{"formula": "near-interface V_Mo in a-HfO2/1L MoS2", "case": "distance 3.0 Å from interface 1 into the MoS2 monolayer, site bonded to 6 S atoms", "xc": "HSE06+D3(BJ)", "remark": "one site in one model; the carrier is trapped on other atoms nearby; this method missed its lab check", "isotropic part of the 95Mo hyperfine tensor at the atom with the largest spin, charge state -1 [MHz]": 50.1}
{"formula": "Mo_Al substitutional defect near the interface of amorphous Al2O3 on 1L MoS2", "case": "a-Al2O3 side, 5.0 Å from interface 1, site with 4 O nearest neighbors", "xc": "HSE06+D3(BJ)", "remark": "one site in one model; this method missed its lab check", "isotropic part of the 95Mo hyperfine tensor at the atom with the largest spin, charge state +1 [MHz]": 76.7}